| Compound | Space group | Case | Theory | Mean outward shift of the defect site's first shell of neighbours [Å] | Largest shift of a host atom [Å] |
|---|---|---|---|---|---|
| Zr3Au2In | P4/mmm | neutral In vacancy, 24-atom cell | DFT-r2SCAN | -0.014 | 0.116 |
| Hf₂VSnS₈ | #10 | neutral S-site vacancy (v_{S}) (next to 1 Hf and 2 V), calculated in a cell of 36 atoms | r2SCAN+D3(BJ) | 0.459 | 0.519 |